GeSi2Se6 (Ibam), (010) surface by r²SCAN+rVV10 → surface energy 0.14 J m-2
K2ThTe3 (C2/m), (10-1) surface by DFT-r2SCAN → surface energy 0.28 J m-2
Hf3InC2 (P63/mmc), (20-21) surface by DFT-r2SCAN → surface energy 2.15 J m-2
rhombohedral SrSn2P2 (R-3m), (0001) slab by r²SCAN+rVV10 → surface energy 0.33 J m-2
monoclinic SbTeSe (C2/m), (20-1) slab by r²SCAN+D4 → surface energy 0.19 J m-2
Ba3BiRu2O9 (C2/c), (021) surface by DFT-r2SCAN (remark: may be polar) → surface energy 0.81 J m-2
orthorhombic GaSb3O6 (Cmc2_1), (010) slab by DFT-r2SCAN → surface energy 0.10 J m-2
rhombohedral Rh10GeAs4 (R-3m), (01-18) slab by DFT-r2SCAN → surface energy 1.65 J m-2
hexagonal Zr2TaB6 (P6/mmm), (21-31) slab by DFT-r2SCAN → surface energy 2.80 J m-2
hexagonal Hf3Te4 (P6_3/m), (10-10) slab by DFT-r2SCAN → surface energy 0.56 J m-2
monoclinic K3Nd(PO4)2 (P2_1/m), (10-2) slab by DFT-r2SCAN → surface energy 0.53 J m-2
triclinic Bi12MnIn3O28 (P1), (010) slab by DFT-r2SCAN (remark: may be polar) → surface energy 0.63 J m-2
orthorhombic Ba2AgZn3 (Fmmm), (110) slab by DFT-r2SCAN → surface energy 0.57 J m-2
tetragonal AgHg2BSe4 (I-42m), (001) slab by r²SCAN+rVV10 (remark: may be polar) → surface energy 1.22 J m-2
Pt9Ga3B4 (P-62c), (10-11) surface by DFT-r2SCAN → surface energy 1.41 J m-2
tetragonal CaCuZnGe2 (I-4m2), (104) slab by DFT-r2SCAN → surface energy 0.95 J m-2